When the V_{O} defect in grossular (Ca3Al2Si3O12) (in the growth that favours it most) is calculated with r²SCAN with HSE06 band edges, the E_f(q = +2, EF = E_VBM) is -5.22 eV, the E_f(q = +1, EF = E_VBM) is -1.90 eV, the E_f(q = 0, EF = E_VBM) is 1.68 eV, the E_f(q = -1, EF = E_VBM) is 8.48 eV and the E_f(q = -2, EF = E_VBM) is 16.01 eV.
We ran r²SCAN+rVV10 with HSE06 band edges on the Ni_{Si} defect in Si2SeS3 (space group No. 8) (in the growth that favours it most) and found that its E_f(q = +1, EF = E_VBM) is 2.30 eV, its E_f(q = 0, EF = E_VBM) is 2.45 eV, its E_f(q = -1, EF = E_VBM) is 3.94 eV and its E_f(q = -2, EF = E_VBM) is 6.63 eV.
When the V_{Te} defect in MgCd2Te3 (space group No. 9) (site 4a at 0.37 0.08 0.12, in the growth that favours it most) is calculated with r²SCAN+rVV10 with HSE06 band edges (remark: further charges may be stable), the midgap formation energy is 2.04 eV.
We ran r²SCAN+U on the (010) surface of wolframite-type MnMoO4 (space group P2/c) (ending in 2 O over Mn, from the bulk band edges) and found that its EA is 4.16 eV.